Calculated properties

formula; space group; case; theory; result; observed
(02-21) trigonal Ba4 Ca4 F19 H5 Sr4 surface; P3m1, trigonal; -; r²SCAN; specific surface energy 0.3 J/m2; -
(001) tetragonal Ba3 Hf1 N6 Ti2 surface; P4/nmm, tetragonal; -; RPBE; ΔE_C (RPBE) 2.88 eV; -
monoclinic Hf5 S8 Sc1; C2/m, monoclinic; -; r²SCAN; total magnetic moment per atom 0.0 μ_B/atom; -
cubic Al1 Ga1 Ni2; Fm-3m, cubic; -; r²SCAN; volume 12 A^3/atom; -
hexagonal Hf2 N2 P1; P63/mmc, hexagonal; -; r²SCAN; total magnetic moment per atom 0.0 μ_B/atom; -
tetragonal F4 Rb5 Sn1; I-4, tetragonal; -; r²SCAN; "volumetric mass density 3.88 g/cm3; formation energy with respect to competing phases 64 meV/atom; cohesive energy per atom 3.36 eV/atom"; -
triclinic Ag1 Bi16 La1 Lu14 O48; P1, triclinic; spin-unpolarized; r²SCANh; formation energy per atom -2.4 eV/atom; -
KSb5S8; Pc; -; HSE; theoretical bandgap energy 2.2 eV; optical gap 1.82 eV (crystalline)